1. the reaction RhCl(PF3)2(g) + 1/6 Al(CH3)3(g) → Rh(s) + 1/6 AlCl3(g) + 2 PF3(g) + 1/2 CH3Cl(g): optB88-vdW//rev-vdW-DF2 (remark: this method missed its lab check, putting depositions too far uphill) reaction energy without zero-point or thermal corrections -0.50 eV, reaction free energy at 200 °C with each gas at 1 bar -1.58 eV, reaction free energy at 300 °C with each gas at 1 bar -1.78 eV, reaction free energy at 400 °C with each gas at 1 bar -1.98 eV
2. the reaction Ru(EtCp)2(g) + 28 N2O(g) → Ru(s) + 14 CO2(g) + 9 H2(g) + 28 N2(g): rev-vdW-DF2 (remark: this method missed its lab check, putting depositions too far uphill) reaction energy without zero-point or thermal corrections -62.01 eV, reaction free energy at 200 °C with each gas at 1 bar -79.60 eV, reaction free energy at 300 °C with each gas at 1 bar -82.67 eV, reaction free energy at 400 °C with each gas at 1 bar -85.81 eV
3. reaction MoO2Br2(g) + 2/3 NH3(g) → Mo(s) + 1/3 N2(g) + O2(g) + 2 HBr(g): rev-vdW-DF2 (remark: this method missed its lab check, putting depositions too far uphill) reaction energy without zero-point or thermal corrections 6.04 eV, reaction free energy at 200 °C with each gas at 1 bar 4.79 eV, reaction free energy at 300 °C with each gas at 1 bar 4.58 eV, reaction free energy at 400 °C with each gas at 1 bar 4.37 eV